Computed values

According to r2SCAN+rVV10, ThCr2Si2-type Cu2BaS2 has a dimensionless Fröhlich parameter α (electrons) of 0.93, a binding energy of the large electron polaron of 25.6 meV, a mode-averaged longitudinal polar-optical phonon energy of 27 meV and an ε_static (polaron model input) of 21.2. According to r2SCAN+rVV10, BiI2Br (space group C2/m, no. 12) has a dimensionless Fröhlich parameter α (electrons) of 2.88, a binding energy of the large electron polaron of 41.2 meV, a Fröhlich coupling constant for holes of 5.91, a mode-averaged longitudinal polar-optical phonon energy of 14 meV and an ε_static (polaron model input) of 46.9. According to r²SCAN, RhGaO3 (space group Pna21, no. 33) has a dimensionless Fröhlich parameter α (electrons) of 1.49, a binding energy of the large electron polaron of 86.5 meV, a Fröhlich coupling constant for holes of 1.26, a Fröhlich polaron binding energy for holes of 71.8 meV, a mode-averaged longitudinal polar-optical phonon energy of 56 meV and a high-frequency relative permittivity used in polaron modelling of 7.93.